isolated slab with 8 metal-atom layers built from bulk P42/nmc ZrO₂ in the (112) orientation, 5 adsorbed H₂O per face per 37 Å² surface unit cell, indices based on a 3.6 × 3.6 × 5.2 Å unit cell
functional: LDA on r²SCAN+rVV10 geometries
remark: not checked against measurements; it may have no barrier to the lower form; only metastable
energy above the monoclinic bulk (space group P21/c), with H₂O referenced to the free molecule at 0 K: -346.3 meV per cation

substrate-free Hf₀.₅Zr₀.₅O₂ film with a thickness of 8 cation layers, cut parallel to the (110) plane of the polar Pca21 crystal, polar along c, Hf and Zr ordered in alternate layers, after adsorption of 5 H₂O on each face of the 37 Å² cell
functional: r²SCAN on r²SCAN+rVV10 geometries
remark: not checked against measurements
energy above the monoclinic bulk (space group P21/c), with H₂O referenced to the free molecule at 0 K: -205.3 meV per cation
ΔE_bulk of the parent phase relative to the m-phase (P21/c): 55.3 meV per cation

a free-standing (011) film of 8 cation layers cut from monoclinic (P21/c) HfO2, with 4 H2O taken up on each face per 37 Å² cell
functional: r²SCAN on r²SCAN+rVV10 geometries
remark: not checked against measurements
energy above the monoclinic bulk (space group P21/c), with H₂O referenced to the free molecule at 0 K: -156.6 meV per cation